r2SCAN gives an Ir substitutional on Si in titanium disilicide [Fddd] a partial charge on iridium from Bader analysis of -1.49 e, a magnetic moment on the Ir atom of 0 μB, a V_rel of 3.9 Å³, a shortest Ir-Si interatomic distance of 2.52 angstrom and a shortest Ir-Ti interatomic distance of 2.59 angstrom.

r²SCAN on r²SCAN+rVV10 geometries predicts that a surface Ir atom (bonded to 9 Ir, and to O of the adsorbate; 0.1 Å above the adsorbate-free surface's top heavy atom) beside the adsorbed product of the step AlMe2(OiPr) → AlMe(OiPr)* + Me* on clean Ir(111) surface (θ = 0.98 nm⁻²) (remark: the product may have lower forms) has a net Bader charge of the iridium atom in the ground state of 0.14 e and a final-state partial charge on Ir from Bader analysis, including the charge of the core hole of -0.02 e.

r2SCAN predicts that vacancy-assisted Ir migration in tantalum [Im-3m] (on the Ta sublattice, in a pair with one Ta vacancy) has a Q_B(Ir, TS) from Bader charge analysis of -1.69 e, an Ir magnetic moment at the saddle point of 0 μB, a saddle-point relaxation volume of -11.0 Å³ and a d_min(Ir-Ta) at the TS of 2.73 angstrom.

r2SCAN predicts that cleavage through a sheet of Ir on Co sites in the (111) plane of cobalt disilicide [Fm-3m] (fluorite-type structure, 2.05 Ir per nm² (1 per 4 primitive surface cells), charge-neutral cell, cleaved between atomic planes 1.53 Å apart, Si-terminated on both sides, Ir on the relaxed surface after cleavage) has a partial charge on iridium from Bader analysis of -2.23 e, a shortest Ir-Si interatomic distance of 2.386 angstrom and an Ir height above the topmost host atom of -0.61 angstrom.